Computed values

Cu2PdSi (space group Cmcm) by r²SCAN -> volume 13 Å³/atom
Sc2ZnGe2 (space group P4/mbm) by r²SCAN -> states at the Fermi level 0.33 per eV per atom
La2CuIn7 (space group P4mm) by r²SCAN -> electrons per atom (filled shells, In 5s) 1.1, band centre from the Fermi level (filled shells, In 5s) -6.07 eV, electrons per atom (filled shells, In 5p) 2.1, band centre from the Fermi level (filled shells, In 5p) -3.31 eV
C9H6Cd2Cl3N7 (space group P21) by r2SCAN+rVV10 -> mean Bader charge (Cd) 1.27 e, mean Bader charge (C) 0.40 e, mean Bader charge (N) -0.69 e, mean Bader charge (H) 0.11 e, mean Bader charge (Cl) -0.66 e
Mn2OF3 (space group Cmcm) by r2SCAN+U -> field gradient Vzz (O) -9.68 ×10²¹ V/m², field gradient's asymmetry (O) 0.12, quadrupole coupling size (O) 5.99 MHz, highest NQR line (O) 1.79 MHz
Sc12Co6Ag (space group Im-3) by r²SCAN -> nearest neighbours (Co–Co) 2.14 Å, nearest neighbours (Sc–Co) 2.46 Å, nearest neighbours (Sc–Ag) 3.18 Å
Ba3SrPtBi2 (space group Immm) by r2SCAN+rVV10 -> mean electron mass 0.67 m_e
Ta2VC2 (space group R-3m) by r²SCAN -> quadrupole coupling size (V) 1.80 MHz, highest NQR line (V) 0.385 MHz, field gradient Vzz (C) 0.23 ×10²¹ V/m², field gradient's asymmetry (C) 0.00